Formula, Space group, System, Theory, Result
Cs3Ni2O4, F222, -, PBE+U, largest spin moment on one atom 1.830 μB
BrNV, -, sheet, PBEsol, largest spin moment on one atom 1.058 μB
Ruddlesden–Popper FFeO3Sr2, -, spins alternating (001) planes, PBEsol, largest spin moment on one atom 3.408 μB; energy relative to the ferromagnetic start 3.02 meV per Fe atom
lanthanum cobalt oxide (La4CoO7), C2/m, -, r2SCAN, largest spin moment on one atom 2.490 μB